DFT results

* tetragonal AuInS2 in I-42d, no. 122: DFT-PBEsol V/N 23.6 Å³/atom
* tetragonal HfTiMnPt in P4mm, no. 99: r2SCAN+rVV10 enthalpy of formation -0.61 eV per atom